Compound & Space group & Case & Method & Remark & Result \\
\hline
single Co atom on free-standing monolayer 1H-WSe2 with one Se of the top layer substituted by O & - & where it lands from below & r2SCAN+rVV10 & this method missed its lab check & height above the sheet's mid-plane -2.59 Å \\
beta-Ga2O3 & C2/m & In on Ga's site next to interstitial Ga, charge +1, on the Ga site with 6 O at 1.94 to 2.07 Å, atom: In with 6 O at 2.09 to 2.22 Å, part of the defect & HSE06 ΔSCF on r2SCAN geometries & such values missed their lab check, which had only other elements & core-level In 3d binding-energy shift (relative to In on Ga's site at charge 0) 0.36 eV \\
clean TiN(100) & - & reaction pyrrole → C4H4N* + H* (by C-H scission, with the H going to the surface's N), 1.16 nm² cell & optB88-vdW//r2SCAN+rVV10 & r2SCAN+rVV10 missed its lab check on barriers; its electronic state is in doubt & activation barrier (from the adsorbed state) 1.35 eV; transition-state energy (relative to the separated reactants) 0.57 eV \\
Hf0.5Zr0.5O2 in the antipolar orthorhombic phase, space group Pbca (No. 61) & - & clamped to the polar phase's (001) plane at -3% biaxial strain, in its own lowest orientation, one quasi-random Hf16Zr16O64 cell & HSE06 on r2SCAN+rVV10 geometries & not checked against measurements & energy relative to the polar Pca21 film -90.5 meV per formula unit \\
low-density amorphous structure of InGaZnO4 at 5.53 grams per cubic centimetre & - & O atom (of a hydroxyl; neighbours Zn at 2.05 Å (which has 4 O), In at 2.16 Å (6 O), In at 2.57 Å (6 O); H at 0.968 Å; 0.97 Å from the defect) at interstitial H (charge +1; as a hydroxyl; nearest metals Zn at 2.4 Å, In at 2.6 Å, In at 2.7 Å, Ga at 2.9 Å and In at 3.4 Å) & r2SCAN ΔSCF & a learned potential made the glass; includes a lasting rearrangement of the glass; without the cell's charged background, about 0.2 eV higher per unit of positive charge & core-level O 1s binding-energy shift (relative to its element's mean in the defect-free film) 1.05 eV \\
surface reaction CHCHCH_ads → CHCHC_ads + H_ads on single-crystal Rh(211) & - & - & RPBE//rev-vdW-DF2 & - & activation barrier from the adsorbed reactant 0.17 eV \\
3C-SiC & F-43m & Ru on Si's site, neutral, 1e20 defects/cm³ & HSE06 (partly with r2SCAN force constants) + T-matrix and Boltzmann transport & the same calculation in r2SCAN missed its lab check; may not be converged in the phonon mesh; from a small supercell, whose images affect the defect strongly & lattice thermal conductivity at 300 K (with only the defect's mass change) 231 W/(m K); lattice thermal conductivity at 300 K (with only the defect's force-constant change) 372 W/(m K) \\
a free-standing (100) film of 6 cation layers cut from polar orthorhombic (Pca21) Hf0.5Zr0.5O2 & - & polar axis c, Hf and Zr in alternate planes, 1×2 cell, bare & r2SCAN+rVV10 & not checked against measurements & effective coordination number in cation layer 1 (counted from the polarization's positive face) 4.8; effective coordination number in cation layer 2 (counted from the polarization's positive face) 6.1; effective coordination number in cation layer 3 (counted from the polarization's positive face) 6.5; effective coordination number in cation layer 4 (counted from the polarization's positive face) 6.5; effective coordination number in cation layer 5 (counted from the polarization's positive face) 6.1; effective coordination number in cation layer 6 (counted from the polarization's positive face) 4.8 \\
tetragonal RuO2 & P42/mnm & H(i) diffusion, no tunneling, in the fastest direction, along [001] & r2SCAN+rVV10 + harmonic transition-state theory on rescaled r2SCAN geometries and vibrations & not checked against measurements; run without spin, though r2SCAN would give the crystal moments & log10 of the diffusivity in m²/s (100 °C) -16.4; log10 of the diffusivity in m²/s (400 °C) -11.8; log10 of the diffusivity in m²/s (800 °C) -9.6; activation energy of diffusion (Arrhenius slope at 400 °C) 0.78 eV; log10 of the diffusion prefactor D0 in m²/s (400 °C) -5.9 \\
reaction of H2SO4 with TaO(OH)2–OTaO(OH)2 (model compound for Ta2O5) that cleaves the Ta–O linkage in aqueous solution & - & 3 further explicit waters, etchant at 1 mol/L, its parts already together, a path on which the metal first binds the new group & ωB97M-V/C-PCM//B3LYP-D4 & this method missed its lab check; the metal has fewer neighbors than in many solids, so may react far more easily than its film; the metal may hold too few waters; ωB97M-V's barriers on metals are below measured ones; forms with a further bridge, which can be much lower, were left out & Gibbs energy barrier at 25 °C (largest rise from the reactants or any minimum reached first) 78.4 kJ/mol; log10 of the Eyring rate per bond in s⁻¹ (25 °C, 1 mol/L of preassociated etchant) -0.9 \\
MoO2 adsorbed on the Mo(321) surface precovered with 16.2 × 10^14 Si atoms/cm² & - & 1.11 nm² cell & rev-vdW-DF2 & this method missed its lab check on clean surfaces; the surface itself rearranges & adsorption energy (negative if bound) -6.06 eV; change in adsorption energy from the clean surface (positive if weaker) 1.63 eV \\
monoclinic HfO2 & P21/c & interstitial Cu, net spin 1 μB at charge +2 and 0 μB at charge +1 & r2SCAN meta-GGA & such energies were too low in their lab check & vertical emission energy if radiative (electron capture at charge +2) 1.54 eV \\
orthorhombic NiSi & Pnma & B atom occupying a Si lattice site & LAK + defect scattering theory & not checked against measurements & residual resistivity in the dilute limit (averaged over directions) 3.20 μΩ cm per at.% \\
Ru(EtCp)2 adsorbed on Si0.5Ge0.5(100)-(2×1), with one H on each dimer atom & - & coverage 0.82 per nm², intact & r2SCAN+rVV10 & one random arrangement of the alloy & deformation energy of the surface 0.00 eV; deformation energy of the adsorbate 0.02 eV; interaction energy of the deformed adsorbate and surface -0.64 eV; nonlocal dispersion term of the adsorption energy -0.53 eV \\
Ir(111), with a quarter layer of O in fcc hollows (2×2) & - & surface O atom (bonded to 2 Si of the adsorbate; 1.8 Å above the adsorbate-free surface's top heavy atom) beside reacted Si2Cl6 (split into Cl2Si (on Ir and O), Cl3OSi (with O from the slab, on Ir) and Cl (on Ir)), coverage 0.98 per nm² & r2SCAN on r2SCAN+rVV10 geometries & other products may be lower & Bader charge of O (ground state) -1.62 e; Bader charge of O (with the core hole, counting its charge) -0.94 e \\
pair of neutral Li and F atoms in vacuum & - & lowest electronic state found & scalar-relativistic r2SCAN & - & highest occupied orbital energy (0.25 Å apart) -3.76 eV; highest occupied orbital energy (0.3 Å apart) -3.86 eV; highest occupied orbital energy (0.35 Å apart) -3.97 eV; highest occupied orbital energy (0.4 Å apart) -4.05 eV; highest occupied orbital energy (0.45 Å apart) -4.10 eV; highest occupied orbital energy (0.5 Å apart) -4.12 eV \\